Task: estimate the r2SCAN + T-matrix and Boltzmann transport result for La on In's site in ZnInGaO4 in R3m (ordered model, neutral, 1e20 defects/cm³) (remark: this method missed its lab check; the real, disordered material conducts heat much less well).
Answer: avg. phonon-defect relaxation rate 1/τ_def (f = 1.5 THz) 21 ns⁻¹ and avg. phonon-defect relaxation rate 1/τ_def (f = 2 THz) 6.8 ns⁻¹

Task: estimate the r2SCAN + T-matrix and Boltzmann transport result for a substitutional molybdenum impurity at the gallium site (Mo_Ga) in beta-gallia (Ga(tetrahedral) site, defect charge +1, total spin moment 2 μ_B, carrier scattering neglected, n_d = 1e20 cm⁻³) (remark: this method missed its lab check on dopants that give free carriers; the defect's scattering is probably a little low; leaves out scattering by the defect's spin or reorientation).
Answer: avg. phonon-defect relaxation rate 1/τ_def (f = 1.5 THz) 93 ns⁻¹, avg. phonon-defect relaxation rate 1/τ_def (f = 2 THz) 150 ns⁻¹, avg. phonon-defect relaxation rate 1/τ_def (f = 3 THz) 70 ns⁻¹, avg. phonon-defect relaxation rate 1/τ_def (f = 4 THz) 52 ns⁻¹ and avg. phonon-defect relaxation rate 1/τ_def (f = 6 THz) 49 ns⁻¹

Task: estimate the PBEsol (partly with r2SCAN force constants) + T-matrix and Boltzmann transport result for a substitutional ruthenium impurity at the silicon site (Ru_Si) in 4H-silicon carbide (4H polytype, silicon h site, +1 charge state with 1 unpaired spin, defect density 1e20 cm⁻³, without electron-phonon scattering) (remark: the same calculation in r2SCAN missed its lab check on dopants that give free carriers; the defect's scattering is probably a little low; leaves out scattering by the defect's spin or reorientation; rough, as its electronic state depends on the k-points; the force constants are rough; sensitive to a small gap between the defect's levels).
Answer: avg. phonon-defect relaxation rate 1/τ_def (f = 2 THz) 1.1 ns⁻¹, avg. phonon-defect relaxation rate 1/τ_def (f = 3 THz) 14 ns⁻¹, avg. phonon-defect relaxation rate 1/τ_def (f = 4 THz) 400 ns⁻¹, avg. phonon-defect relaxation rate 1/τ_def (f = 6 THz) 120 ns⁻¹, avg. phonon-defect relaxation rate 1/τ_def (f = 8 THz) 82 ns⁻¹ and avg. phonon-defect relaxation rate 1/τ_def (f = 12 THz) 93 ns⁻¹

Task: estimate the PBEsol (partly with r2SCAN force constants) + T-matrix and Boltzmann transport result for O on Te's site in ZnTe in F-43m (neutral, O relaxed off the site, 1e20 defects/cm³) (remark: the same calculation in r2SCAN missed its lab check).
Answer: avg. phonon-defect relaxation rate 1/τ_def (f = 0.5 THz) 0.68 ns⁻¹, avg. phonon-defect relaxation rate 1/τ_def (f = 1 THz) 34 ns⁻¹, avg. phonon-defect relaxation rate 1/τ_def (f = 1.5 THz) 46 ns⁻¹ and avg. phonon-defect relaxation rate 1/τ_def (f = 2 THz) 74 ns⁻¹